Calculated properties

formula & space group & system & functional & average nearest-neighbor distance [Å] & minimum first-shell coordination distance d_min of Si [Å] & longest Si bond length in the first coordination shell [Å] \\
\hline
Si5GeN8 & Cc & +2.25% shear strain between [001] and [010] & DFT (PBEsol) & 1.744 & 1.722 & 1.767 \\